When Cd4TeSe3 (P-43m) is calculated with r2SCAN+rVV10, the theoretical density is 5.66 g cm⁻³, the decomposition energy ΔE_d (compound minus competing phases) is 11 meV/atom and the cohesive energy is 2.65 eV atom⁻¹.

When CdAlSbS (R3m) is calculated with r2SCAN, the theoretical density is 4.45 g cm⁻³, the decomposition energy ΔE_d (compound minus competing phases) is 18 meV/atom and the cohesive energy is 3.12 eV atom⁻¹.

When the yttrium rhodium germanide YRhGe (Pnma) is calculated with r2SCAN, the theoretical density is 7.82 g cm⁻³, the decomposition energy ΔE_d (compound minus competing phases) is -31 meV/atom, the cohesive energy is 5.53 eV atom⁻¹ and the electronic DOS g(E_F) is 0.40 per eV per atom.

We ran r2SCAN+rVV10 on Sc4GeSe3 (I4/mmm) and found that its theoretical density is 5.00 g cm⁻³, its decomposition energy ΔE_d (compound minus competing phases) is -3 meV/atom, its cohesive energy is 5.32 eV atom⁻¹ and its electronic DOS g(E_F) is 0.40 per eV per atom.